Computed values

reduced-density amorphous InGaZnO4 (ρ = 4.75 g cm⁻³), Zn atom (bonded to 3 O at 1.84 to 1.91 Å), pristine structure from quench run 3 by r2SCAN (remark: such values missed their lab check; a learned potential made the glass) → ⁶⁷Zn quadrupolar coupling constant C_Q 51.6 MHz, electric-field-gradient (EFG) asymmetry η 0.40